crystal & system & functional & remark & stable charge state q at E$_F$ = E$_V$ (GaN) [e] & equilibrium charge state with E$_F$ at the conduction band edge of GaN [e] \\
\hline
SiO$_2$/GaN(1-100) interface with a nearby oxygen vacancy & d = 2.2 Å from interface 2 into a-SiO$_2$, local coordination 2 × Si & DFT-HSE06 & one site in one model; shallow levels aren't counted & 2 & 0.00 \\
Al$_2$O$_3$/GaN(0001) interface with a nearby oxygen vacancy & depth 0.8 Å in a-Al$_2$O$_3$ from interface 1 with the Ga face (0001) of GaN & DFT-r2SCAN & one site in one model; shallow levels aren't counted; a lower structure may be missing & 2 & 0.00 \\